Simulation summary

Within DFT (r2SCAN), Li on Al's site next to a vacancy of N in wurtzite AlN (space group P63mc) (charge +1, atom: N with 3 Al at 1.81 to 1.84 Å and 1 Li at 1.92 Å, 1.9 Å from the defect) is found to have a N Bader charge q (ground state) of -2.35 e and a change in N Bader charge relative to the perfect crystal of 0.05 e.

Within r2SCAN on r2SCAN+rVV10 geometries, a surface N atom (bonded to 4 Ta, and to B of the adsorbate; 0.2 Å above the adsorbate-free surface's top heavy atom) beside intact adsorbed BCl3 on distorted cubic TaN(100) without adsorbates (coverage 0.65 × 10¹⁴ cm⁻²) (remark: the thin slab distorts; the surface is metastable, as it has a lower form; a bond of the surface opens) is found to have a ground-state QTAIM charge of N of -1.89 e and a final-state Bader charge of N, including the core-hole charge of -1.56 e.

An N atom (bonded to 2 C, and to Ga of the surface) of intact adsorbed pyridine on clean (10-10) surface of GaN (coverage 1.01 × 10¹⁴ cm⁻²) was studied in r2SCAN on r2SCAN+rVV10 geometries (remark: less sure, as electrons probably drifted into a level that the hole pulls down), where its final-state Bader charge of N, including the core-hole charge equals -1.23 e and its gain in QTAIM electron population of the adsorbate due to the core hole (exaggerates the charge transfer) equals 0.25.

An N atom (in a molecule with no bond to the surface; bonded to H and 2 Si; accepting an H bond from O, donating an H bond to O) of intact adsorbed SiMe3(NHSiMe3) on Si(100)-(2×1), with one OH and one H on each dimer, and every OH on the same side of the row (coverage 0.85 per nm²) was studied in r2SCAN on r2SCAN+rVV10 geometries (remark: the surface is metastable, as it has a lower form), where its ground-state QTAIM charge of N equals -1.97 e, its final-state Bader charge of N, including the core-hole charge equals -1.55 e and its gain in QTAIM electron population of the adsorbate due to the core hole (exaggerates the charge transfer) equals 0.10.

Within r2SCAN on r2SCAN+rVV10 geometries, an N atom (in C4H12HfN2; bonded to 2 C and Hf) of the adsorbed product of the step Hf(NMe2)3* → Hf(NMe2)2* + NMe2* (earlier: Hf(NMe2)4 dissociates at its bond to NMe2) on clean (100) surface of TiN (coverage 0.86 × 10¹⁴ cm⁻²) (remark: the program warned about the relaxation's electronic state; the product may have lower forms) is found to have a ground-state QTAIM charge of N of -1.30 e.

Within r2SCAN on r2SCAN+rVV10 geometries, an N atom (bonded to 2 C, and to Si of the surface) of intact adsorbed pyridine on amorphous Si3N4 with surface densities of 4.3 F per nm² and 4.3 NH per nm² (coverage 0.86 × 10¹⁴ cm⁻²) (remark: one small patch, and a learned potential made the glass; the surface is metastable, as it has a lower form) is found to have a ground-state QTAIM charge of N of -1.42 e.

Within DFT (r2SCAN), a pair made of an Al atom occupying a B lattice site and a Si atom occupying a B lattice site (AlB–SiB) in h-boron nitride (at the measured lattice, charge -1, atom: N with 1 B at 1.40 Å, 1 Si at 1.72 Å and 1 Al at 1.74 Å, 1.7 Å from the defect) is found to have a N Bader charge q (ground state) of -2.29 e and a change in N Bader charge relative to the perfect crystal of -0.07 e.

An N atom (in H3N2; bonded to 2 H and N, and to Ag of the surface) of the adsorbed product of the step N2H4 → NHNH2* + H* (N2H4 dissociates at a bond to H) on bare (111)-oriented silver surface (coverage 0.87 × 10¹⁴ cm⁻²) was studied in r2SCAN on r2SCAN+rVV10 geometries (remark: the product may have lower forms), where its ground-state QTAIM charge of N equals -0.82 e, its final-state Bader charge of N, including the core-hole charge equals -0.95 e and its gain in QTAIM electron population of the adsorbate due to the core hole (exaggerates the charge transfer) equals 0.50.

Cu on Si's site in Si2N2O (space group Cmc21) (charge -3) was studied in DFT (r2SCAN), where its q_Bader(N) for one atom 1.9 Å from the defect center equals -2.22 e, its mean QTAIM charge q(N) of 2 atoms 2.0 Å from the centre of the defect equals -2.22 e, its q_Bader(O) for one atom 2.0 Å from the defect center equals -1.54 e, its mean QTAIM charge q(Si) of 2 atoms 2.9 Å from the centre of the defect equals 3.15 e, its mean QTAIM charge q(Si) of 3 atoms 3.0 Å from the centre of the defect equals 3.14 e and its mean QTAIM charge q(Si) of 2 atoms 3.1 Å from the centre of the defect equals 3.12 e.

An N atom (bonded to 2 C and Ti, and to Zr of the surface; one of 2 alike) of intact adsorbed Ti(NMe2)4 on bare (-111) surface of monoclinic ZrO2 (coverage 0.75 × 10¹⁴ cm⁻²) was studied in r2SCAN on r2SCAN+rVV10 geometries, where its ground-state QTAIM charge of N equals -1.28 e, its final-state Bader charge of N, including the core-hole charge equals -1.22 e, its gain in QTAIM electron population of the adsorbate due to the core hole (exaggerates the charge transfer) equals 0.22 and its spread of the N 1s initial-state shifts across like atoms (highest minus lowest) equals 0.22 eV.

An N atom (bonded to 2 H and N, and to Hf of the surface; donating an H bond to O) of intact adsorbed N2H4 on amino-functionalized (001) facet of monoclinic-phase HfO2, carrying 3.8 NH2 bridges and 3.8 OH bridges per nm² (coverage 0.95 × 10¹⁴ cm⁻²) was studied in r2SCAN on r2SCAN+rVV10 geometries (remark: the surface is metastable, as it has a lower form), where its ground-state QTAIM charge of N equals -0.90 e, its final-state Bader charge of N, including the core-hole charge equals -1.00 e and its gain in QTAIM electron population of the adsorbate due to the core hole (exaggerates the charge transfer) equals 0.18.